Simulation summary

RbCrS2O8 (space group P-3, No. 147); r2SCAN+SOC; highest spin moment of any atom: 2.832 Bohr magnetons; maximum absolute m_orb over all atomic sites: 0.028 Bohr magnetons
Mo2VSe2Te4 (space group P3m1, No. 156); r2SCAN+rVV10; highest spin moment of any atom: 1.262 Bohr magnetons
SbFeO3 (space group R3c, No. 161); DFT-r2SCAN (remark: not the ground state); highest spin moment of any atom: 4.074 Bohr magnetons
SrCu3Ge4O12 (space group Im-3, No. 204); vdW-DF2; highest spin moment of any atom: 0.585 Bohr magnetons